ZnSeO4 in Pmn21
functional: r2SCAN
electron effective mass m*: 0.38 m_e

rhombohedral ZnHgNa2Br6 in R32
functional: r²SCAN+rVV10
electron effective mass m*: 0.55 m_e

orthorhombic AlCsGeO4 in Imm2
functional: r2SCAN
electron effective mass m*: 0.43 m_e

tetragonal VTaCu6S8 in P-4m2
functional: r2SCAN
electron effective mass m*: 2.10 m_e

triclinic VSn2BaF8 in P-1
functional: r²SCAN+U
electron effective mass m*: 0.79 m_e

tetragonal MnAg2F6 in P42/mnm
functional: r²SCAN+U
electron effective mass m*: 1.50 m_e

rhombohedral In6TeO12 in R-3
functional: r2SCAN
electron effective mass m*: 0.22 m_e

melilite-type Be2Y2GeO7
functional: r2SCAN
electron effective mass m*: 0.56 m_e